DFT results

1. Mg2PdSb (space group Fm-3m): DFT (r2SCAN) magnetic moment 0.00 μB per atom
2. Rb3Cd4In6 (space group I4/mmm): r²SCAN+rVV10 volume 34.0 Å³ per atom